Computed values

[LAK on r2SCAN geometries] melt-quenched amorphous InGaZnO₄ (quench rate 3 K/ps), H atom (neighbours Zn at 1.66 Å (which has 3 O), Zn at 1.69 Å (3 O); nearest O at 2.65 and 2.87 Å) at an O vacancy holding one H (charge +1; as H on metal; the missing O was bonded to 2 Ga and 2 Zn; nearest metals Zn at 1.6 Å, Zn at 2.2 Å, Ga at 2.3 Å, Ga at 2.6 Å and Ga at 3.5 Å) (remark: such values missed their lab check, which had only other elements; a learned potential made the glass): ²H C_Q = 0.050 MHz, η (EFG) = 0.85